tetragonal SrTiO$_3$, substitutional technetium impurity at the titanium site (TcTi), charge +2, spin 1/2, about C1 symmetry, nucleus: Sr with 12 O at 2.65 to 2.87 Å, 3.42 Å from the atom with the most spin by HSE06 hybrid DFT (remark: some of the distortion may be the host's own) => ⁸⁷Sr quadrupolar coupling constant C$_Q$ 11.8 MHz, asymmetry of the EFG tensor 0.70, spin-up minus spin-down electron count in the atom's Voronoi cell 0.001 electrons